Simulation summary

formula	space group	case	functional	calculated band-gap energy [eV]
rhombohedral InGaCdO4	R3m	on the lattice of InGaZnO4	AM05	1.1